Calculated properties

Q: What does r²SCAN-L give for YNbAl$_4$ (space group F-43m, #216)?
A: The formation energy is -0.44 eV per atom.

Q: What does HSE06 give for TiCu$_2$Sb (space group P4/mmm, #123)?
A: The formation energy is -0.21 eV per atom.

Q: What does r²SCAN+SOC give for Rb$_4$PdPtH$_4$ (space group Cmmm, #65)?
A: The formation energy is -0.31 eV per atom.

Q: What does PBEsol give for AgAsO$_3$ (space group C2/m, #12)?
A: The formation energy is -0.91 eV per atom.

Q: What does WC give for YNi$_3$Cu$_2$ (space group P6/mmm, #191)?
A: The formation energy is -0.29 eV per atom.

Task: estimate the mBEEF result for Ni$_5$In (space group C2/m, #12) (remark: doubtful: it includes the strain energy of another functional's geometry).
Answer: formation energy 0.00 eV per atom

Task: estimate the HSE06 result for AgInSe$_2$O$_8$ (space group C2/m, #12).
Answer: formation energy -0.83 eV per atom

Task: estimate the r2SCAN result for NaAgLiRhH$_6$ (space group F-43m, #216).
Answer: formation energy -0.24 eV per atom